{"formula": "F⁻-induced Zr–N scission under aqueous conditions in the ZrF3-NH2 cluster model of an oxidized zirconium nitride surface", "case": "3 additional explicit water molecules, 1 M etchant, pathway in which the metal first binds the incoming group", "xc": "B3LYP-D4/C-PCM", "remark": "this method missed its lab check; the metal has fewer neighbors than in many solids, so may react far more easily than its film; the metal may hold too few waters; ωB97M-V's barriers on metals are below measured ones", "Gibbs free energy at 25 °C of the upper point relative to the lower point (points taken from the ωB97M-V barrier) [kJ/mol]": 57.5}
{"formula": "O vacancy with added F near the interface of orthorhombic Hf0.5Zr0.5O2(100) on amorphous Al2O3", "case": "0.7 Å deep in a-Al2O3, measured from interface 1", "xc": "r²SCAN", "remark": "one site in one model; not checked against measurements", "binding energy (positive if bound) relative to interstitial F 4.5 Å into the amorphous Al2O3 (Fermi level at the CBM of orthorhombic Hf0.5Zr0.5O2) [eV]": 1.42}